Simulation summary

Within PBE0, Li14MnN5 (Cmmm) is found to have a largest atomic moment of 3.31 μB, a magnetisation of 0.00 T and a lead of parallel spins over the best other order of -162 meV per magnetic atom.
Within r²SCAN, Au₅Ta₆C₄ (#156) is found to have a magnetic moment of 0.00 μB per atom.
RuSiAsP (#62) was studied in GGA-PBEsol, where its shear modulus equals 109 GPa and its Young's modulus equals 266 GPa.
A neutral V vacancy in Al2VO4 (P4122) was studied in r2SCAN+U with the RPA's correction, where its energy of a vacancy of V with the RPA's correction equals 0.21 eV.
Within r²SCAN, Ta₈Na₃N₁₂ (#162) is found to have a shear modulus of 115 GPa and a Young's modulus of 288 GPa.
Sn₃Ge₅O₁₂ (#148) was studied in r²SCAN, where its shear modulus equals 27 GPa and its Young's modulus equals 65 GPa.
Within r2SCAN+rVV10, the (11-22) surface of Th5Bi3 (P63/mcm) is found to have a work function of 3.32 eV.
MgIn2O4 (P4122) was studied in r²SCAN, where its density equals 6.03 g/cm³, its energy above competing phases equals 27 meV/atom and its cohesive energy equals 4.70 eV/atom.
MgP2H4 (I-42d) was studied in HSE, where its computed band gap equals 4.35 eV.
RbSr3Ge2Ta2O12 (Pn-3m) was studied in r²SCAN, where its density equals 7.21 g/cm³, its cohesive energy equals 5.88 eV/atom and its states at Fermi level equals 0.226 per eV per atom.
Ta₃NbO₂₀As₄ (#75) was studied in r²SCAN, where its volume equals 12.4 Å³ per atom.
TiMnO₄ (#65) was studied in r2SCANh, where its computed band gap equals 1.59 eV.
MgSiSeS₂ (#36) was studied in HSE, where its computed band gap equals 3.20 eV.
Within r²SCAN, Al₃BaLiN₄ (#87) is found to have a formation energy of -1.28 eV per atom.
La₁₇Se₂₄ (#82) was studied in r²SCAN, where its formation energy equals -2.32 eV per atom.
Within r²SCAN, Al₅Ga₃O₁₂ (#146) is found to have a density of 5.00 g/cm³, an energy above competing phases of 14 meV/atom and a cohesive energy of 5.86 eV/atom.
Within r2SCAN+rVV10, GaAlSe3 (Cmc21) is found to have a bulk modulus of 39 GPa.
Sn₃LiNa₂N₃ (#157) was studied in r2SCAN+rVV10, where its volume equals 16.8 Å³ per atom.
Within r²SCAN, Sr4H2O3 (R-3m) is found to have a shear modulus of 39 GPa and a Young's modulus of 98 GPa.
Within RPBE, Co₂FeSi₃ (#65) (compare: mixture) is found to have a band gap in RPBE of 0.00 eV.
Within r²SCAN, the (010) facet of dimolybdenum phosphide (#62) is found to have a surface energy of 2.32 J/m².
Within r²SCAN, the (0001) facet of Ta₂TiS₆ (#193) is found to have a surface energy of 0.04 J/m².
Ba10(O2)(PO4)6 (P-1) was studied in r²SCAN, where its energy above competing phases equals 13 meV/atom.
Ba₃Si₂O₅Br₄ (#90) was studied in HSE, where its computed least direct gap equals 5.52 eV and its computed band gap with spin-orbit coupling equals 5.49 eV.